Simulation summary

Calculations on a neutral W vacancy defect (Vac<sub>W</sub>) (6-fold site) in W<sub>3</sub>B<sub>2</sub> [P4/mbm] (supercell size: 30 atoms) with HISS yield a density of states within about 0.4 eV of the Fermi level of 0.310 states/eV per atom.

Calculations on a neutral O interstitial (O<sub>i</sub>) in TaNb<sub>3</sub>C<sub>2</sub>N<sub>2</sub> [P-6m2] (supercell size: 32 atoms) with PBEsol yield a density of states within about 0.4 eV of the Fermi level of 0.347 states/eV per atom.

Calculations on a thin (10-10)-oriented layer of Ag<sub>2</sub>CrO<sub>2</sub> (thickness ≈ 10 Å) with vdW-DF-cx yield a magnetic moment of 0.52 μB/atom.

With HSE06, we obtain for the (10-11) surface of Nb6Cu7 [R-3m] (4.2 Å film) a density of states within about 0.2 eV of the Fermi level of 0.538 states/eV per atom.

With r²SCAN, we obtain for Ge<sub>3</sub>C [Imm2] a density of 5.606 g/cm³, a mean distance to the nearest neighbour of 2.024 Å, a lattice constant a of 3.580 Å, a lattice constant b of 12.04 Å, a lattice constant c of 6.316 Å and a mean distance from Ge to its 4 nearest neighbours of 2.294 Å.

Calculations on Sr3HfFe2O9 [P-3m1] with HSEsol yield a calculated gap between filled and empty levels of 0.000 eV and a largest spin moment on one atom of 3.609 μB.

Calculations on GeCr2VSe2S4 [P1] with PBEsol yield a density of states within about 0.4 eV of the Fermi level of 0.436 states/eV per atom, a spin polarisation near the Fermi level of 63.74 %, a largest spin moment on one atom of 2.614 μB and an energy of mixing from GeCr2VSe6 and GeCr2VS6 in the R3 structure of 14.30 meV/atom.

With EAM (force field), we obtain for Ta<sub>5</sub>Mo<sub>4</sub>Ni [P4/mmm] an elastic constant C44 of 90.47 GPa, a Poisson's ratio (Hill average) of 0.328, a longitudinal speed of sound in a polycrystal of 4.721 km/s, a transverse speed of sound in a polycrystal of 2.390 km/s and an elastic Debye temperature of 314.9 K.